Computed values

1. isolated slab with 3 metal-atom layers built from bulk ferroelectric Pca21 ZrO<sub>2</sub> in the (001) orientation, P ∥ c, 1×2 cell, 1 O²⁻ moved (P− face → P+ face) per 53 Å²: r²SCAN+rVV10 (remark: not checked against measurements; it may have no barrier to the lower form; only metastable) percent change in the distance between cation planes 1 and 2 with respect to the bulk (counting from the positively polarized surface) 0.1 %, percent change in the distance between cation planes 2 and 3 with respect to the bulk (counting from the positively polarized surface) -1.1 %
2. a free-standing (100) film of 6 cation layers cut from polar orthorhombic (Pca21) Hf0.5Zr0.5O2, polar axis c, Hf and Zr in alternate planes, with 1 HF taken up on each face per 26 Å² cell: r²SCAN+rVV10 (remark: not checked against measurements) percent change in the distance between cation planes 1 and 2 with respect to the bulk (counting from the positively polarized surface) 0.4 %, percent change in the distance between cation planes 2 and 3 with respect to the bulk (counting from the positively polarized surface) 0.3 %, percent change in the distance between cation planes 3 and 4 with respect to the bulk (counting from the positively polarized surface) 0.3 %, percent change in the distance between cation planes 4 and 5 with respect to the bulk (counting from the positively polarized surface) 0.3 %, percent change in the distance between cation planes 5 and 6 with respect to the bulk (counting from the positively polarized surface) 0.3 %
3. isolated slab with 8 metal-atom layers built from bulk ferroelectric Pca21 HfO<sub>2</sub> in the (111) orientation, polar along c, each face carrying 4 H<sub>2</sub>O per 45 Å² cell, with 1 H⁺ fewer on the positive face and 1 more on the negative face: r²SCAN+rVV10 (remark: not checked against measurements) percent change in the distance between cation planes 1 and 2 with respect to the bulk (counting from the positively polarized surface) 0.1 %, percent change in the distance between cation planes 2 and 3 with respect to the bulk (counting from the positively polarized surface) 0.0 %, percent change in the distance between cation planes 3 and 4 with respect to the bulk (counting from the positively polarized surface) 0.0 %, percent change in the distance between cation planes 4 and 5 with respect to the bulk (counting from the positively polarized surface) 0.0 %, percent change in the distance between cation planes 5 and 6 with respect to the bulk (counting from the positively polarized surface) 0.0 %, percent change in the distance between cation planes 6 and 7 with respect to the bulk (counting from the positively polarized surface) 0.0 %